Computed values

Boltzmann equation in the hybrid HSE06, with Mg's mass set to 200.6 predicts that ordered Mg₀.₂Hg₀.₈Te in I-4, #82 (temperature: 300, mass of: Mg, mass: 200.6) has a relative coherence contribution to the lattice thermal conductivity at room temperature (BTE, HSE06, mass of one element modified) of 7.51 %, a relative contribution of four-phonon processes to the scattering of heat-carrying modes at room temperature, from the HSE06 Boltzmann transport equation with the atomic mass of one element modified of 37.8 %, a 50% heat accumulation mean free path Λ_50 at room temperature from the Boltzmann transport equation (HSE06, mass substitution on one element) of 72.2 nm, an a-axis phonon thermal conductivity κ_ph at room temperature from HSE06 Boltzmann transport with one element's mass artificially changed of 1.25 W/(m K), a κ_ph,b (300 K, HSE06 BTE, modified mass for one atomic species) of 1.25 W/(m K) and a lattice thermal conductivity along the c axis at room temperature (BTE, HSE06) with the atomic mass of one element altered of 1.17 W/(m K). DFT-r2SCAN gives SrLaZnRuO₆(011) in P2₁, #4 (remark: may be polar) an E_surf of 1.4 J/m².